Calculations on the etch step (*Ge)SiCl3 + Cl2(g) → *GeCl + SiCl4(g) (Cl2 breaking the last Si-Ge back bond; once the site has reacted with 2 Cl2; Ge in place of two of the site's Si neighbours) on Si(100)-(2×1):Cl with one Cl on each dimer atom (1.18 nm² surface cell) with r²SCAN+rVV10 (remark: includes the strain of a crowded layer) yield a zero-point vibrational energy correction to the overall reaction energy, separated reactants to separated products of 0.03 eV.